Formula & Symmetry & Functional & Remark & Result \\
\hline
GeSi6C7 & Imm2 & PET-OMat-S (machine-learned potential) & without LO-TO splitting & highest zone-center phonon frequency 890 cm⁻¹ \\
BeSnPBi & Cc & DFT-HSE06 & - & computed smallest direct gap 0.649 eV; shear modulus (Hill average) 39.83 GPa; Young's modulus (Hill average) 97.96 GPa; Poisson's ratio (Hill average) 0.230; longitudinal speed of sound in a polycrystal 4.264 km/s; transverse speed of sound in a polycrystal 2.526 km/s \\